Computed values

formula, case, method, remark, lg(k/s⁻¹) per bond from Eyring theory at 80 °C and c(etchant) = 1 mol/L, lg(k/s⁻¹) per bond from Eyring theory at 160 °C and c(etchant) = 1 mol/L
"Si–O scission (cluster: Si(OSiH3)(CH3)2-OSiH3, model for: low-k OSG, etchant: aq. H2PO4⁻)", "associative pathway, 3 additional explicit waters, etchant concentration 1 mol/L", PBE0-D3(BJ)/SMD//B3LYP-D4, this method missed its lab check; the change with temperature is unreliable, -1.2, -0.5